{"compound": "orthorhombic CdInPt10", "space_group": "Cmmm", "system": "+1.6% biaxial strain parallel to (001)", "method": "PET-MAD-S 1.6 (machine-learned potential)", "energy relative to the unstrained cell [meV/atom]": 4.082, "mean in-plane stress, positive in tension [GPa]": 2.558}
{"compound": "monoclinic C7H13ClN2O5", "space_group": "P21/c", "system": "strained +1.2% in shear between [001] and [010]", "method": "rVV10", "energy relative to the unstrained cell [meV/atom]": 0.038, "shear stress [GPa]": 0.060}
{"compound": "monoclinic S4Sn3Te4Ti", "space_group": "C2", "system": "+1.5% biaxial strain parallel to (100)", "method": "PET-MAD-S 1.6 (machine-learned potential)", "energy relative to the unstrained cell [meV/atom]": 1.737, "mean in-plane stress, positive in tension [GPa]": 0.662}
{"compound": "monoclinic Mo3Ta4", "space_group": "C2/m", "system": "+0.5% biaxial strain parallel to (001)", "method": "MACE-MPA-0 (machine-learned potential)", "energy relative to the unstrained cell [meV/atom]": 1.027, "mean in-plane stress, positive in tension [GPa]": 1.920}
{"compound": "tetragonal CoRuSc4", "space_group": "P4/mmm", "system": "+1.5% biaxial strain in (001), no Poisson relaxation", "method": "SevenNet-0 (machine-learned potential)", "energy relative to the unstrained cell [meV/atom]": 5.716, "mean in-plane stress, positive in tension [GPa]": 3.062}
{"compound": "triclinic CuSe6Y3", "space_group": "P-1", "system": "ε_[001] = +1%, uniaxial", "method": "HSE06", "energy relative to the unstrained cell [meV/atom]": 0.501, "uniaxial stress, positive in tension [GPa]": 0.625}
{"compound": "wurtzite indium nitride", "system": "+0.75% biaxial strain parallel to (0001)", "method": "PBEsol", "energy relative to the unstrained cell [meV/atom]": 1.231, "mean in-plane stress, positive in tension [GPa]": 1.817}
{"compound": "monoclinic Ge4Hf3Pd4Zr", "space_group": "Pm", "system": "+1% biaxial strain parallel to (001)", "method": "HSE06", "energy relative to the unstrained cell [meV/atom]": 3.085, "mean in-plane stress, positive in tension [GPa]": 2.858}
{"compound": "rhombohedral Ta5Ti2", "space_group": "R-3m", "system": "ε_[11-20] = +1%, uniaxial", "method": "EAM (force field)", "energy relative to the unstrained cell [meV/atom]": 0.901, "uniaxial stress, positive in tension [GPa]": 1.633}
{"compound": "trigonal AlGa7S3Se5", "space_group": "P3m1", "system": "strained +4.5% in shear between [1-100] and [11-20]", "method": "PET-OMat-S+D3(BJ) (machine-learned potential)", "energy relative to the unstrained cell [meV/atom]": 5.348, "shear stress [GPa]": 1.607}
{"compound": "monoclinic Hf5In2Rh8Ti", "space_group": "P2/m", "system": "-1.2% biaxial strain parallel to (100)", "method": "PET-OMAD-S (machine-learned potential)", "energy relative to the unstrained cell [meV/atom]": 3.754, "mean in-plane stress, positive in tension [GPa]": -3.038}
{"compound": "orthorhombic nickel germanide", "system": "+2% biaxial strain parallel to (001)", "method": "r2SCAN", "remark": "doubtful", "energy relative to the unstrained cell [meV/atom]": 7.888}
{"compound": "tetragonal ruthenium(IV) oxide (RuO2)", "space_group": "P42/mnm", "system": "strained +4.5% in shear between [100] and [001]", "method": "GFN1-xTB (tight binding)", "energy relative to the unstrained cell [meV/atom]": 4.897, "shear stress [GPa]": 3.272}
{"compound": "tetragonal Al4Cu5", "space_group": "I4/mmm", "system": "uniaxial [100] strain of -3%, laterally clamped", "method": "MACE-MPA-0 (machine-learned potential)", "energy relative to the unstrained cell [meV/atom]": 7.535, "uniaxial stress, positive in tension [GPa]": -6.491}
{"compound": "rhombohedral Co4Si3Zn", "space_group": "R3", "system": "-0.8% biaxial strain parallel to (0001)", "method": "SevenNet-l3i5 (machine-learned potential)", "energy relative to the unstrained cell [meV/atom]": 1.519, "mean in-plane stress, positive in tension [GPa]": -2.722}
{"compound": "monoclinic Au6PdTi", "space_group": "C2/m", "system": "ε_[100] = +1%, uniaxial", "method": "EAM (force field)", "energy relative to the unstrained cell [meV/atom]": 0.315, "uniaxial stress, positive in tension [GPa]": 0.618}